First-principles data

SiO2(101) (α-cristobalite, single SiOH: 4.9 nm⁻²), surface O atom (bonded to Si, and to Si of the adsorbate; level with the adsorbate-free surface's top heavy atom) beside the adsorbed product of the step O-SiH(NMe2)2* + O3 → O-SiH(NMe2)(NMeCH2-OOOH)* (earlier: SiH(NMe2)3 binds at O-H and loses NMe2 as HNMe2), adsorbed at a surface density of 0.61 × 10¹⁴ per cm²; HSE06 ΔSCF on r2SCAN+rVV10 geometries (remark: its lab check passed, but had no case like this; the product may have lower forms); core-level O 1s binding energy (from the vacuum level of the adsorbate-free surface, calibrated to one measured line): 537.73 eV; core-level O 1s binding-energy shift (relative to the substrate's own line): -0.22 eV
OH-terminated m-HfO2(001) (7.6 bridging OH nm⁻²), surface O atom (bonded to H and 2 Hf, and to Al of the adsorbate; 0.1 Å above the adsorbate-free surface's top heavy atom) beside the adsorbed product of the step O-H* + AlMe2Cl → O-AlMeCl* + CH4, adsorbed at a surface density of 0.95 × 10¹⁴ per cm²; PBEsol ΔSCF on r2SCAN+rVV10 geometries (remark: its lab check passed, but had no case like this; the product may have lower forms); core-level O 1s binding energy (from the vacuum level of the adsorbate-free surface, calibrated to one measured line): 537.36 eV; core-level O 1s binding-energy shift (relative to the substrate's own line): 1.95 eV